Relaxed structures from a DFT study of Cl on Sb's site in Al4Sb3As (P-43m)

They can include metastable forms and reference structures, such as a clean host or a free molecule. Learned potentials proposed many of the starting structures, and made any amorphous part.

A periodic cell (Al48As12ClSb35, charge +1, atomic moments summing to 0.3 μB), relaxed in r2SCAN+rVV10:
96
Lattice="6.0351 12.0703 6.0351 6.0351 6.0351 -12.0703 -6.0351 12.0703 -6.0351" pbc="T T T"
Al 1.46 16.601 -13.508
Al 4.562 19.594 -13.524
Al 4.586 25.582 -13.516
Sb 2.907 21.174 -12.164
As 0.016 12.056 -12.059
As 6.012 18.144 -12.075
As 6.024 24.128 -12.077
Sb 3.132 9.099 -11.975
Sb 3.035 15.069 -12.049
As 0.038 18.049 -12.039
Al 4.547 22.688 -10.654
Al 4.678 10.805 -10.58
Al 1.438 13.514 -10.607
Al -1.451 16.626 -10.6
Al 4.583 16.684 -10.626
Al 1.443 19.583 -10.628
Al 7.479 19.572 -10.621
Sb 6.034 15.125 -9.052
Sb 3.015 18.136 -9.066
Sb 6.034 21.144 -9.053
Sb 3.013 24.136 -9.053
Sb 6.039 27.131 -9.053
Cl 6.042 8.339 -9.048
Sb 0.002 9.054 -9.047
Sb 3.025 12.107 -9.001
Sb -0.016 15.074 -9.011
Sb 9.051 18.136 -9.041
Al 4.587 7.29 -7.463
Al 1.449 10.617 -7.483
Al 7.398 10.811 -7.52
Al 4.569 13.6 -7.459
Al 1.433 16.695 -7.493
Al 7.484 16.685 -7.479
Al 4.591 19.571 -7.483
Al 1.449 22.698 -7.473
Al 4.598 25.563 -7.479
Al -1.493 13.512 -7.44
Al 7.528 22.683 -7.447
Sb 3.111 9.048 -6.112
Sb 9.037 15.076 -6.056
As 0.019 6.041 -6.033
As 0.008 12.074 -6.032
As 5.985 12.144 -6
Sb -3.104 15.08 -5.959
Sb 3 15.155 -6.021
As -0.024 18.116 -6.036
As 6.055 18.14 -6.03
Sb 3.015 21.126 -6.027
Sb 3.03 27.139 -6.035
Al 1.506 7.483 -4.625
Al -1.428 10.605 -4.606
Al 4.589 10.631 -4.578
Al -4.579 13.321 -4.608
Al 1.451 13.54 -4.596
Al 7.491 13.543 -4.561
Al 10.616 16.601 -4.596
Al -1.454 16.655 -4.586
Al 4.601 16.696 -4.578
Al 1.44 19.553 -4.588
Al 7.51 19.587 -4.582
Al 4.59 22.692 -4.58
Sb 0.044 9.06 -3.051
Sb 0.007 3.022 -3.025
Sb -3.009 6.025 -3.017
Sb 3.033 6.035 -3.012
Sb 6.034 9.067 -3.012
Sb -2.988 12.015 -2.987
Sb 3.012 12.087 -3.032
Sb -0.001 15.098 -3.022
Sb 6.026 15.103 -3.012
Sb 3.015 18.12 -3.014
Sb 9.034 18.052 -3.047
Sb -0.018 21.117 -3.03
Sb 3.014 24.136 -3.012
Al 1.444 4.592 -1.458
Al -1.441 7.509 -1.488
Al 1.43 10.666 -1.459
Al 4.585 13.523 -1.451
Al 1.451 16.662 -1.451
Al 1.458 22.655 -1.467
Al 4.578 7.508 -1.443
Al 7.479 16.638 -1.428
Al 4.594 19.549 -1.444
As 0.05 6.108 -0.037
Sb 3.027 9.12 -0.019
As 6.038 12.082 -0.002
Sb 3.019 15.094 -0.005
Sb 3.018 21.107 0.004
Al 1.462 7.566 1.423
Al 7.487 13.515 1.449
Al 4.597 16.661 1.44
Al 1.447 19.528 1.445
Al 4.592 10.658 1.457
Sb 3.009 6.077 2.967
Al 4.595 13.542 4.593
As 6.005 12.011 6.006

A periodic cell (Al24As6ClSb17, charge +2), relaxed in r2SCAN+rVV10:
48
Lattice="-6.0351 -6.0351 6.0351 -6.0351 6.0351 6.0351 -6.0351 0 -12.0703" pbc="T T T"
Al -7.684 1.233 -7.295
Sb -9.094 -2.975 -6.088
As -6.02 -0.039 -6.022
Sb -9.058 3.068 -6.036
Al -10.516 -4.739 -4.779
Al -7.499 -1.492 -4.581
Al -13.495 -1.427 -4.606
Al -10.639 1.443 -4.622
Al -4.63 1.458 -4.565
Cl -12.068 -2.785 -3.131
Sb -9.087 -0.017 -3.067
Sb -3.043 -0.009 -3.042
Sb -12.094 2.99 -3.042
Sb -6.063 3.011 -2.98
Al -4.612 -1.454 -1.474
Al -10.643 -1.405 -1.455
Al -13.548 1.439 -1.463
Al -10.656 4.525 -1.454
Al -7.523 1.419 -1.444
Sb -9.137 -3.059 -0.061
As -0.059 -0.022 -0.05
As -12.124 -0.017 -0.025
As -6.06 -0.019 -0.03
Sb -9.072 2.998 -0.003
Al -7.532 -1.463 1.379
Al -10.627 1.413 1.425
Al -4.637 1.456 1.411
Al -7.504 4.583 1.429
Al -13.52 -1.437 1.48
Sb -6.055 -3.036 2.937
Sb -3.02 -0.011 2.928
Sb -9.074 -0.047 2.992
Sb -12.076 2.981 2.997
Sb -6.078 2.992 3.001
Sb -15.145 0 3.052
Al -7.499 -4.577 4.526
Al -4.636 -1.444 4.511
Al -4.617 4.564 4.538
Al -10.609 -1.462 4.615
Al -13.515 1.441 4.583
Al -7.521 1.412 4.564
As -12.087 -0.021 6.022
As -6.026 -0.014 6.01
Sb -9.079 2.997 5.992
Sb -9.011 -3.048 6.059
Al -10.619 1.415 7.438
Al -7.491 4.528 7.438
Sb -9.048 -0.029 9.044

A periodic cell (Al48As12ClSb35), relaxed in r2SCAN+rVV10:
96
Lattice="6.0351 12.0703 6.0351 6.0351 6.0351 -12.0703 -6.0351 12.0703 -6.0351" pbc="T T T"
Al 0.948 20.068 -16.889
Sb 2.728 18.398 -15.252
Sb 0.01 15.108 -15.108
Al 1.486 16.714 -13.594
Al 4.492 19.54 -13.604
Al 4.58 13.519 -13.521
Al 4.521 25.545 -13.522
As 0.041 12.068 -12.063
Sb -2.999 15.089 -12.075
Sb 3.009 15.102 -12.098
As 5.957 18.114 -12.115
As 0.065 18.035 -11.989
Sb 3.088 21.091 -11.969
Al 5.085 10.11 -10.839
Al 1.614 13.389 -10.608
Al 7.444 13.479 -10.64
Al -1.389 16.569 -10.587
Al 4.572 16.646 -10.627
Al 4.638 22.71 -10.574
Al 1.472 19.535 -10.549
Sb 3.306 11.778 -9.205
Sb 0.02 9.057 -9.066
Sb 6.016 15.063 -9.06
Sb 3.143 6.141 -9.042
Sb 8.931 11.971 -9.028
Sb 0.096 14.979 -9.048
Sb 3.03 18.072 -9
Sb 0.007 21.123 -9.022
Sb 6.06 21.112 -9.027
Sb 3.048 24.16 -9.03
Cl 6.053 9.043 -7.982
Al 1.514 10.649 -7.556
Al 4.563 13.441 -7.541
Al -1.436 13.484 -7.492
Al 7.469 16.646 -7.507
Al 4.6 19.547 -7.459
Al 1.466 22.704 -7.477
Al 7.509 22.708 -7.493
Al 4.633 25.606 -7.471
Al 1.44 16.618 -7.45
Al 4.559 7.431 -7.18
Al 7.518 10.675 -7.169
As 0.018 12.054 -6.056
Sb -3.002 15.103 -6.102
Sb 9.056 21.096 -6.095
As -0.001 6.066 -6.042
Sb 2.957 9.106 -5.954
Sb 3.037 15.038 -6.043
Sb 9.049 15.11 -6.032
As -0.021 18.088 -6.023
As 6.059 18.094 -6.022
Sb 3.018 21.121 -6.029
As 6.004 12.144 -5.923
Al 1.37 7.534 -4.553
Al -1.591 10.77 -4.588
Al 1.435 13.511 -4.589
Al -1.483 16.636 -4.587
Al 4.598 16.64 -4.596
Al 10.656 16.693 -4.623
Al 1.435 19.548 -4.592
Al 7.514 19.569 -4.598
Al 4.604 22.693 -4.601
Al 4.573 10.642 -4.51
Al 7.507 13.578 -4.522
Sb 3.05 6.055 -3.1
Sb -0.112 9.142 -3.026
Sb 3.001 12.098 -2.97
Sb -0.016 15.087 -3.023
Sb 6.073 15.157 -2.966
Sb 3.02 18.101 -3.035
Sb -0.054 21.088 -3.03
Sb 3.011 24.128 -3.041
Al 1.509 4.62 -1.532
Al 4.576 7.462 -1.453
Al 1.442 16.659 -1.462
Al 4.583 19.576 -1.464
Al 1.411 22.693 -1.483
Al 1.408 10.623 -1.438
Al 4.604 13.55 -1.431
Al 7.56 16.742 -1.432
As 0.034 6.004 -0.077
Sb 2.985 9.015 -0.018
As 6.038 12.067 -0.004
Sb 3.006 15.102 -0.001
As -0.007 18.107 -0.011
Sb 3.003 21.155 -0.024
Al 4.57 10.591 1.401
Al 1.392 13.519 1.39
Al 7.481 13.525 1.437
Al 4.595 16.665 1.433
Al 1.447 19.573 1.421
Sb 2.953 12.028 2.915
Sb 6.03 15.091 3.002
Sb 3.021 18.124 2.988
Al 4.503 13.475 4.47
As 5.982 12.106 5.941

A periodic cell (Al24As6ClSb17, charge +1, atomic moments summing to 0.3 μB), relaxed in r2SCAN+rVV10 with forces of up to 0.13 eV/Å left:
48
Lattice="-6.0351 -6.0351 6.0351 -6.0351 6.0351 6.0351 -6.0351 0 -12.0703" pbc="T T T"
Sb -8.985 0.045 -9.083
Al -7.461 1.356 -7.369
Sb -9.108 -2.977 -6.026
As -6.011 -0.049 -5.969
Sb -9.017 3.036 -6.046
Al -10.557 -4.693 -4.651
Al -13.359 -1.389 -4.633
Al -10.631 1.462 -4.622
Al -7.494 -1.484 -4.546
Al -4.59 1.44 -4.536
Sb -9.127 -0.041 -3.033
Sb -2.997 0.002 -3.003
Sb -12.076 3.008 -3.008
Sb -6.056 3.001 -2.987
Cl -11.916 -3.38 -2.594
Al -13.571 1.443 -1.456
Al -10.62 -1.442 -1.363
Al -4.578 -1.441 -1.443
Al -7.516 1.408 -1.433
Al -10.632 4.544 -1.418
Sb -9.067 -3.043 0.023
As -12.127 -0.013 -0.003
As -6.022 0.005 0.004
As -0.017 0.002 -0.01
Sb -9.048 3.001 0.019
Al -7.478 -1.434 1.444
Al -10.622 1.422 1.443
Al -4.562 1.486 1.428
Al -7.475 4.607 1.434
Al -13.526 -1.454 1.487
Sb -6.007 -3 2.993
Sb -9.065 -0.018 3.014
Sb -12.056 3 3.026
Sb -6.021 3.052 2.985
Sb -15.108 -0.008 3.071
Al -4.581 -1.38 4.542
Al -7.498 1.498 4.52
Al -7.474 -4.544 4.575
Al -10.609 -1.464 4.613
Al -13.503 1.456 4.6
As -6.02 0.093 5.937
As -12.064 0.004 6.029
Sb -9.053 3.014 6.025
Sb -8.982 -2.977 6.073
Al -10.604 1.433 7.475
Al -7.474 4.563 7.472
Sb -9.011 -0.035 9.01
Al -10.594 -1.435 10.594

A periodic cell (Al24As6ClSb17, charge +2), relaxed in r2SCAN+rVV10:
48
Lattice="-6.0351 -6.0351 6.0351 -6.0351 6.0351 6.0351 -6.0351 0 -12.0703" pbc="T T T"
Al -7.451 1.387 -7.504
As -12.02 0.067 -6.074
Sb -8.972 3.042 -6.091
Sb -9.126 -2.988 -5.981
As -6.01 0.015 -6.037
Al -10.645 -4.647 -4.567
Al -7.477 -1.443 -4.598
Al -10.606 1.521 -4.606
Al -4.612 1.465 -4.549
Sb -9.06 0.033 -3.066
Cl -12.066 -3.401 -3.012
Sb -6.033 -2.974 -3.012
Sb -15.08 0.035 -2.969
Sb -3.018 0.019 -3.013
Sb -12.068 3.054 -3.02
Al -16.658 -1.438 -1.427
Al -4.585 -1.415 -1.435
Al -13.535 1.515 -1.422
Al -7.486 1.466 -1.423
Al -10.612 4.58 -1.43
Al -10.429 -1.191 -1.208
Sb -9.063 -3.043 0.014
As -6.035 0.024 0.004
As -0.025 0.017 0.006
As -12.115 0.062 0.046
Sb -9.052 3.028 0.017
Al -7.477 -1.422 1.439
Al -7.488 4.62 1.442
Al -13.525 -1.43 1.481
Al -10.608 1.486 1.489
Al -4.614 1.477 1.471
Sb -12.08 -2.997 3.043
Sb -6.026 -2.997 2.995
Sb -9.051 -0.005 3.02
Sb -3.005 0.015 2.988
Sb -6.035 3.07 3.018
Sb -15.099 0.02 3.056
Al -7.496 1.492 4.548
Al -7.46 -4.568 4.555
Al -10.627 -1.424 4.602
Al -4.586 -1.431 4.559
Al -13.488 1.475 4.575
Sb -9.041 -3.041 6.03
As -12.071 0.021 6.038
Sb -9.056 3.029 6.024
Al -7.675 -1.183 7.244
Al -10.618 1.466 7.463
Al -7.491 4.581 7.467

A periodic cell (Al24As6ClSb17, charge +2), relaxed in HSE06:
48
Lattice="-6.0351 -6.0351 6.0351 -6.0351 6.0351 6.0351 -6.0351 0 -12.0703" pbc="T T T"
Al -7.705 1.2 -7.221
Sb -9.064 -2.999 -6.038
As -12.034 -0.014 -6.028
As -6.011 -0.035 -5.963
Sb -9.044 3.069 -5.986
Al -10.644 -4.574 -4.649
Al -10.638 1.457 -4.567
Al -13.496 4.551 -4.594
Al -7.485 -1.509 -4.531
Al -4.627 1.466 -4.495
Cl -12.064 -3.036 -3.393
Sb -6.024 -3.022 -2.955
Sb -15.01 -0.069 -2.997
Sb -9.051 0.012 -3.029
Sb -3.031 -0.01 -2.999
Sb -12.069 3.02 -2.994
Sb -6.065 3.04 -2.944
Al -4.577 -1.442 -1.404
Al -7.492 1.445 -1.391
Al -13.524 1.455 -1.441
Al -10.621 4.557 -1.419
Al -10.417 -1.2 -1.164
As -6.035 -0.003 0.035
As -0.017 0.003 -0.001
Sb -9.056 3.017 0.039
Sb -9.072 -3.069 0.054
As -12.121 0.043 0.081
Al -7.471 -1.457 1.478
Al -13.548 -1.412 1.548
Al -10.597 1.47 1.518
Al -4.613 1.481 1.469
Al -7.488 4.586 1.477
Sb -6.005 -3.048 3.011
Sb -9.042 -0.024 3.046
Sb -3.006 -0.008 2.969
Sb -15.173 0.069 3.07
Sb -6.053 3.018 3.054
Al -7.484 -4.59 4.564
Al -4.583 -1.451 4.564
Al -10.612 -1.437 4.633
Al -13.507 1.442 4.618
Al -7.493 1.436 4.609
Al -4.587 4.584 4.584
Sb -9.037 -3.05 6.04
As -12.07 -0.006 6.073
Sb -9.048 3.005 6.054
Al -7.451 -1.482 7.422
Al -10.572 1.407 7.499

A periodic cell (Al24As6ClSb17, charge +1, net moment 1 μB), relaxed in HSE06 with forces of up to 0.11 eV/Å left:
48
Lattice="-6.0351 -6.0351 6.0351 -6.0351 6.0351 6.0351 -6.0351 0 -12.0703" pbc="T T T"
Al -7.484 1.254 -7.452
As -12.011 0.072 -6.064
Sb -8.927 3.029 -6.099
Sb -9.157 -3.006 -5.956
As -5.999 -0.056 -5.99
Al -10.599 -4.781 -4.6
Al -7.5 -1.475 -4.552
Al -10.555 1.505 -4.621
Al -4.575 1.475 -4.577
Al -13.415 -1.265 -4.516
Cl -12.063 -3.706 -3.005
Sb -6.035 -3.011 -2.992
Sb -3.009 0.025 -3.009
Sb -15.095 0.053 -2.98
Sb -9.027 0.053 -3.037
Sb -12.06 3.003 -3.009
Al -16.621 -1.475 -1.464
Al -10.704 -1.264 -1.497
Al -4.582 -1.427 -1.448
Al -13.564 1.503 -1.396
Al -7.459 1.468 -1.418
Al -10.604 4.532 -1.421
Sb -9.163 -2.972 -0.099
As -6.016 0.014 0.013
As -12.106 0.073 0.049
Sb -9.027 3.013 0.043
Al -7.531 -1.444 1.394
Al -13.455 -1.463 1.481
Al -10.599 1.468 1.494
Al -4.555 1.47 1.456
Al -7.467 4.608 1.469
Sb -6.076 -3.008 2.981
Sb -3.028 -0.06 2.997
Sb -9.043 -0.017 3.028
Sb -6.016 3.022 3.012
Sb -12.01 -3.006 3.073
Sb -15.057 -0.062 3.057
Al -7.477 -4.562 4.596
Al -4.629 -1.463 4.571
Al -13.53 1.47 4.598
Al -7.485 1.466 4.564
Al -10.555 -1.445 4.661
As -12.071 0.014 6.041
Sb -9.059 3.012 6.014
As -6.051 5.98 6.009
Sb -8.921 -2.972 6.154
Al -10.627 1.467 7.472
Al -7.481 4.534 7.476

A periodic cell (Al24As6ClSb17), relaxed in HSE06:
48
Lattice="-6.0351 -6.0351 6.0351 -6.0351 6.0351 6.0351 -6.0351 0 -12.0703" pbc="T T T"
Al -7.517 1.143 -7.419
Sb -8.863 3.053 -6.14
As -12.028 0.098 -6.006
Sb -9.22 -2.983 -5.913
As -5.994 -0.096 -5.95
Al -10.494 1.538 -4.655
Al -10.569 -4.888 -4.626
Al -7.531 -1.466 -4.509
Al -13.02 -1.202 -4.062
Cl -12.06 -4.067 -3.003
Sb -6.057 -3.035 -2.988
Sb -9.02 0.097 -3.007
Sb -3.008 0.061 -3.009
Sb -12.061 2.983 -3.008
Al -11.112 -1.202 -1.961
Al -16.589 -1.466 -1.505
Al -4.601 -1.411 -1.476
Al -7.554 -4.548 -1.413
Al -13.625 1.536 -1.359
Al -7.43 1.498 -1.42
Al -10.6 4.518 -1.42
Sb -9.326 -2.865 -0.295
As -6.012 0.022 0.015
As -12.09 0.096 -0.008
Sb -9.007 3.025 0.062
Al -7.62 -1.464 1.308
Al -10.57 -4.517 1.398
Al -4.494 1.488 1.433
Al -13.367 -1.463 1.457
Al -10.607 1.461 1.477
Al -7.446 4.626 1.496
Sb -6.152 -2.993 2.961
Sb -15.007 -0.125 3.044
Sb -3.078 -0.123 3.012
Sb -9.042 -0.019 3.027
Sb -5.993 3 3.007
Sb -11.933 -2.993 3.093
Al -4.718 -1.462 4.598
Al -7.477 1.46 4.578
Al -7.513 -4.52 4.655
Al -10.466 -1.463 4.745
As -12.072 0.023 6.038
Sb -9.076 3.024 5.993
As -6.056 5.941 5.973
Sb -8.758 -2.867 6.346
Al -10.656 1.499 7.473
Al -7.485 4.519 7.476
Sb -9.069 0.098 9.061

A periodic cell (Al24As6ClSb17, charge -1, net moment 1 μB), relaxed in HSE06:
48
Lattice="-6.0351 -6.0351 6.0351 -6.0351 6.0351 6.0351 -6.0351 0 -12.0703" pbc="T T T"
Al -7.514 1.161 -7.417
Sb -8.868 3.066 -6.135
As -5.998 -0.095 -5.95
As -12.058 0.142 -6.032
Sb -9.218 -2.967 -5.914
Al -10.5 1.527 -4.653
Al -10.558 -4.887 -4.636
Al -7.542 -1.448 -4.489
Al -12.963 -1.285 -4.112
Cl -12.058 -4.12 -3.017
Sb -6.044 -3 -2.973
Sb -15.058 0.067 -3.036
Sb -9.085 0.052 -2.976
Sb -3.006 0.053 -3.012
Sb -12.062 2.985 -3.008
Al -11.188 -1.311 -1.893
Al -4.601 -1.393 -1.453
Al -7.526 -4.527 -1.395
Al -13.625 1.531 -1.358
Al -7.456 1.476 -1.446
Al -10.599 4.528 -1.428
Sb -9.282 -2.876 -0.267
As -6.025 0.03 0.021
As -12.069 0.144 0.018
Sb -9.004 3.028 0.05
Al -7.593 -1.49 1.326
Al -10.561 -4.521 1.395
Al -13.362 -1.434 1.436
Al -4.512 1.505 1.417
Al -10.604 1.492 1.503
Al -7.443 4.638 1.47
Sb -6.124 -2.998 2.993
Sb -3.088 -0.103 3.013
Sb -9.043 -0.028 3.025
Sb -6.002 3.029 2.986
Sb -11.961 -3.003 3.063
Sb -14.991 -0.105 3.051
Al -7.483 1.49 4.548
Al -4.723 -1.431 4.622
Al -7.516 -4.529 4.656
Al -10.487 -1.491 4.73
As -12.056 0.024 6.034
Sb -9.08 3.03 6.002
As -6.05 5.934 5.971
Sb -8.786 -2.876 6.318
Al -10.637 1.485 7.494
Al -7.488 4.53 7.484
Al -10.547 -1.453 10.544

A periodic cell (Al24As6ClSb17, charge -2), relaxed in HSE06:
48
Lattice="-6.0351 -6.0351 6.0351 -6.0351 6.0351 6.0351 -6.0351 0 -12.0703" pbc="T T T"
Al -7.502 -1.383 -10.566
Sb -8.864 0.219 -8.9
Al -7.034 1.949 -7.308
Sb -9.089 -2.948 -6.034
As -6.027 0.028 -5.965
As -12.058 0.059 -6.034
Sb -9.077 3.028 -5.968
Al -10.442 -4.915 -4.891
Al -7.569 -1.356 -4.518
Al -10.587 1.418 -4.534
Al -13.084 -1.276 -4.117
Cl -12.137 -4.001 -3.87
Sb -6.075 -3.006 -3.043
Sb -2.979 0.034 -2.979
Sb -12.098 3.005 -3.011
Sb -6.008 2.989 -2.978
Sb -9.284 -0.186 -2.87
Al -11.652 -1.772 -1.79
Al -4.601 -1.447 -1.468
Al -7.562 1.37 -1.503
Al -7.546 -4.499 -1.387
Al -13.599 1.488 -1.424
Al -10.677 4.589 -1.412
Sb -9.263 -2.893 -0.185
As -12.169 0.015 0
As -6.035 0.002 -0.012
Sb -9.059 3.011 -0.005
Al -10.539 -4.554 1.439
Al -7.578 -1.484 1.352
Al -10.66 1.43 1.427
Al -4.454 1.41 1.412
Al -13.522 -1.443 1.504
Al -7.479 4.588 1.459
Sb -6.022 2.917 2.925
Sb -6.057 -2.924 3.012
Sb -9.086 -0.022 3.013
Sb -15.077 -0.021 3.078
Al -4.541 -1.318 4.543
Al -4.553 4.456 4.472
Al -7.463 -4.512 4.644
Al -7.505 1.456 4.587
Al -10.556 -1.504 4.681
As -6.03 5.851 5.848
As -12.088 0.014 6.027
Sb -9.06 3.05 6.058
Sb -8.847 -2.872 6.257
Al -10.679 1.494 7.488
Sb -9.116 0.05 9.039

A periodic cell (Al24As6ClSb17, charge +2), relaxed in DD-RSH-CAM:
48
Lattice="-6.0351 -6.0351 6.0351 -6.0351 6.0351 6.0351 -6.0351 0 -12.0703" pbc="T T T"
Al -7.688 1.215 -7.234
Sb -9.069 -3.004 -6.032
As -12.03 -0.016 -6.027
As -6.013 -0.035 -5.965
Sb -9.039 3.064 -5.995
Al -10.648 -4.573 -4.638
Al -10.634 1.458 -4.565
Al -13.496 4.557 -4.59
Al -7.484 -1.513 -4.53
Al -4.63 1.469 -4.499
Cl -12.064 -3.034 -3.392
Sb -15.009 -0.071 -2.996
Sb -9.057 0 -3.028
Sb -3.035 -0.004 -3
Sb -12.072 3.02 -2.993
Sb -6.029 -3.025 -2.948
Sb -6.065 3.044 -2.945
Al -4.575 -1.442 -1.405
Al -7.495 1.442 -1.398
Al -13.527 1.454 -1.44
Al -10.621 4.563 -1.424
Al -10.435 -1.21 -1.177
Sb -9.079 -3.064 0.045
As -6.038 -0.004 0.032
As -0.016 0.007 0.001
Sb -9.057 3.018 0.031
As -12.121 0.045 0.082
Al -7.473 -1.46 1.477
Al -13.551 -1.412 1.545
Al -10.598 1.474 1.52
Al -4.612 1.479 1.468
Al -7.492 4.584 1.48
Sb -6.004 -3.052 3.012
Sb -9.044 -0.024 3.044
Sb -2.999 0.003 2.975
Sb -15.17 0.073 3.068
Sb -6.048 3.017 3.055
Al -7.487 -4.591 4.566
Al -4.579 -1.45 4.561
Al -10.607 -1.439 4.636
Al -13.509 1.438 4.624
Al -7.492 1.431 4.608
Al -4.586 4.587 4.586
Sb -9.031 -3.046 6.049
As -12.068 -0.011 6.076
Sb -9.045 3.005 6.053
Al -7.445 -1.483 7.43
Al -10.568 1.404 7.499

A periodic cell (Al24As6ClSb17, charge +1, net moment 1 μB), relaxed in DD-RSH-CAM with forces of up to 0.12 eV/Å left:
48
Lattice="-6.0351 -6.0351 6.0351 -6.0351 6.0351 6.0351 -6.0351 0 -12.0703" pbc="T T T"
Al -7.478 1.259 -7.458
As -12.01 0.07 -6.062
Sb -8.924 3.03 -6.101
Sb -9.16 -3.006 -5.953
As -5.999 -0.054 -5.992
Al -10.605 -4.776 -4.594
Al -7.499 -1.473 -4.554
Al -10.553 1.505 -4.624
Al -4.575 1.474 -4.578
Al -13.412 -1.269 -4.516
Cl -12.063 -3.698 -3.005
Sb -6.035 -3.011 -2.993
Sb -3.009 0.025 -3.009
Sb -15.093 0.051 -2.98
Sb -9.029 0.051 -3.037
Sb -12.06 3.002 -3.01
Al -16.622 -1.474 -1.462
Al -10.707 -1.269 -1.497
Al -4.583 -1.426 -1.447
Al -13.565 1.504 -1.394
Al -7.46 1.467 -1.418
Al -10.605 4.533 -1.421
Sb -9.164 -2.973 -0.1
As -6.016 0.014 0.013
As -12.107 0.072 0.047
Sb -9.027 3.012 0.043
Al -7.531 -1.444 1.392
Al -13.455 -1.463 1.481
Al -10.6 1.465 1.492
Al -4.555 1.469 1.455
Al -7.466 4.609 1.468
Sb -6.076 -3.009 2.98
Sb -3.026 -0.059 2.997
Sb -9.043 -0.018 3.028
Sb -6.016 3.022 3.012
Sb -12.01 -3.006 3.073
Sb -15.058 -0.061 3.057
Al -7.476 -4.562 4.597
Al -4.629 -1.463 4.571
Al -13.53 1.469 4.598
Al -7.484 1.464 4.566
Al -10.555 -1.445 4.663
As -12.071 0.014 6.041
Sb -9.059 3.012 6.014
As -6.051 5.982 6.011
Sb -8.92 -2.973 6.156
Al -10.626 1.465 7.472
Al -7.481 4.535 7.475

A periodic cell (Al24As6ClSb17), relaxed in DD-RSH-CAM:
48
Lattice="-6.0351 -6.0351 6.0351 -6.0351 6.0351 6.0351 -6.0351 0 -12.0703" pbc="T T T"
Al -7.513 1.145 -7.423
Sb -8.86 3.054 -6.143
As -5.993 -0.094 -5.95
As -12.029 0.097 -6.004
Sb -9.223 -2.981 -5.91
Al -10.491 1.538 -4.658
Al -10.573 -4.886 -4.622
Al -7.53 -1.464 -4.509
Al -13.018 -1.208 -4.061
Cl -12.06 -4.063 -3.003
Sb -6.057 -3.037 -2.987
Sb -9.021 0.095 -3.004
Sb -3.008 0.063 -3.009
Sb -12.061 2.98 -3.008
Al -11.114 -1.208 -1.961
Al -16.59 -1.464 -1.505
Al -4.603 -1.41 -1.477
Al -7.555 -4.548 -1.411
Al -13.628 1.536 -1.356
Al -7.429 1.498 -1.419
Al -10.601 4.518 -1.42
Sb -9.33 -2.862 -0.299
As -6.013 0.022 0.015
As -12.089 0.095 -0.01
Sb -9.007 3.025 0.063
Al -7.622 -1.464 1.304
Al -10.569 -4.516 1.395
Al -4.494 1.488 1.431
Al -13.365 -1.463 1.457
Al -10.607 1.46 1.476
Al -7.445 4.627 1.496
Sb -6.155 -2.993 2.959
Sb -15.007 -0.125 3.044
Sb -3.079 -0.123 3.011
Sb -9.042 -0.021 3.027
Sb -5.993 2.999 3.007
Sb -11.93 -2.992 3.094
Al -4.721 -1.462 4.598
Al -7.476 1.458 4.579
Al -7.513 -4.518 4.658
Al -10.464 -1.463 4.748
As -12.072 0.023 6.037
Sb -9.076 3.025 5.992
As -6.057 5.942 5.973
Sb -8.754 -2.864 6.35
Al -10.656 1.499 7.472
Al -7.484 4.52 7.476
Sb -9.068 0.096 9.058

A periodic cell (Al24As6ClSb17, charge -1, net moment 1 μB), relaxed in DD-RSH-CAM:
48
Lattice="-6.0351 -6.0351 6.0351 -6.0351 6.0351 6.0351 -6.0351 0 -12.0703" pbc="T T T"
Al -7.511 1.163 -7.421
Sb -8.865 3.068 -6.137
As -5.997 -0.094 -5.952
As -12.06 0.138 -6.028
Sb -9.221 -2.965 -5.911
Al -10.498 1.526 -4.655
Al -10.562 -4.885 -4.631
Al -7.54 -1.446 -4.49
Al -12.962 -1.288 -4.109
Cl -12.058 -4.115 -3.017
Sb -6.044 -3.002 -2.974
Sb -9.086 0.05 -2.974
Sb -15.057 0.065 -3.039
Sb -3.006 0.054 -3.013
Sb -12.062 2.981 -3.008
Al -11.189 -1.313 -1.895
Al -4.603 -1.391 -1.454
Al -7.526 -4.525 -1.394
Al -13.627 1.531 -1.356
Al -7.455 1.475 -1.446
Al -10.6 4.528 -1.428
Sb -9.289 -2.872 -0.273
As -6.024 0.031 0.021
As -12.068 0.141 0.014
Sb -9.003 3.027 0.05
Al -7.595 -1.49 1.321
Al -10.561 -4.52 1.392
Al -13.36 -1.434 1.437
Al -4.511 1.506 1.416
Al -10.604 1.489 1.501
Al -7.442 4.639 1.47
Sb -6.127 -2.998 2.991
Sb -3.089 -0.103 3.012
Sb -9.044 -0.032 3.025
Sb -6.003 3.027 2.987
Sb -11.958 -3.003 3.065
Sb -14.99 -0.105 3.053
Al -4.725 -1.431 4.621
Al -7.483 1.487 4.55
Al -7.516 -4.529 4.658
Al -10.485 -1.492 4.735
As -12.056 0.025 6.033
Sb -9.081 3.03 6.001
As -6.05 5.935 5.972
Sb -8.78 -2.872 6.324
Al -10.639 1.484 7.493
Al -7.487 4.529 7.484
Al -10.548 -1.451 10.545
